Calculations on the Si self-interstitial (Siᵢ) in 4H-silicon carbide [P6₃mc] (4H polytype, charge state +4, C_3v symmetry) with HSE06 at r2SCAN's lattice yield a ⟨d(Si–C)⟩ over 4 C neighbors of the defect Si of 1.823 Å.